{"formula": "(01-12) InF3 surface", "case": "ligand transfer F* + BBr3 → Br* + BFBr2, which hands Br to a top In atom (originally bonded to 6 F), 1.17 nm² cell", "xc": "ωB97M-V//r2SCAN+rVV10", "remark": "not checked against measurements; includes a rearrangement after desorption", "desorption energy of the gaseous product [eV]": 0.09}
{"formula": "amorphous SiO2 with 2.1 OSiMe3 and 2.1 OH per nm²", "case": "etch step (*O)3Si(OSi(CH3)3) + HF(g) + H2O(g) → (*O)2SiF(OSi(CH3)3) + *OH + H2O(g) (HF breaking the Si-O back bond, with H2O as the proton's relay), at the Si that starts bonded to O at 1.59, O at 1.61, O at 1.65 and O at 1.65 Å, whose 1.61 Å bond breaks, 1.45 nm² cell", "xc": "RPBE//r2SCAN+rVV10", "remark": "not checked against measurements; a better way to the gas may need less; one patch of a glass that a learned potential made; one site of one small amorphous model", "desorption energy of the gaseous product [eV]": 0.14}
{"formula": "H-covered 4H-SiC(0001) with one adatom bound to each topmost Si", "case": "etch step (*C)3Si• + Br2(g) → (*C)3SiBr + Br(g) (the dangling bond taking Br from Br2), 0.98 nm² cell", "xc": "rev-vdW-DF2//r2SCAN+rVV10", "remark": "not checked against measurements; on the hexagonally stacked one of this polytype's two terraces", "desorption energy of the gaseous product [eV]": 0.45}
{"formula": "Ge(111), with one H on each top Ge atom", "case": "etch step (*Ge)SiCl3 + Cl(g) → *Ge• + SiCl4(g) (Cl• breaking the last Si-Ge back bond, from the Si side), 1.25 nm² cell", "xc": "r2SCAN+rVV10", "remark": "not checked against measurements; its electronic state is in doubt", "desorption energy of the gaseous product [eV]": 0.26}
{"formula": "W(110) with 0.9×10¹⁴ F/cm² on its terrace", "case": "etch step *WF5 + *F → WF6(g) (the W is an adatom, and takes F from the terrace), 1.13 nm² cell", "xc": "rev-vdW-DF2//r2SCAN+rVV10", "remark": "not checked against measurements", "desorption energy of the gaseous product [eV]": 1.58}
{"formula": "dimerized Si(100)-(2×1) with one NH2 at the same end of every dimer in the row and one H at the opposite end", "case": "etch step (*Si)2(*SiH)Si(NH2) + HF(g) + HF(g) → (*Si)(*SiH)SiF(NH2) + *SiH + HF(g) (HF breaking the Si-Si back bond, with a second HF as the proton's relay), 1.18 nm² cell", "xc": "r2SCAN+rVV10", "remark": "not checked against measurements; a better way to the gas may need less", "desorption energy of the gaseous product [eV]": 0.39}
{"formula": "fluorinated monoclinic HfO2(-111), with 18.3 F per nm²", "case": "ligand transfer F* + CH3COOH → CH3COO* + HF, which hands CH3COO to a top Hf atom (originally bonded to 5 F and 3 O), 1.31 nm² cell", "xc": "RPBE//r2SCAN+rVV10", "remark": "not checked against measurements; includes a rearrangement after desorption; other bonds change too; the ligand ends on another atom; the starting site has a lower form; the surface is metastable, as it has a lower form", "desorption energy of the gaseous product [eV]": -0.76}
{"formula": "bare monoclinic ZrO2(001)", "case": "etch step *OH + *OH → *O + H2O(g) (H2O forming from OH and a neighbouring OH; once the site has reacted with 2 HF), 1.07 nm² cell", "xc": "RPBE//r2SCAN+rVV10", "remark": "not checked against measurements; a better way to the gas may need less; the surface is metastable, as it has a lower form", "desorption energy of the gaseous product [eV]": 0.84}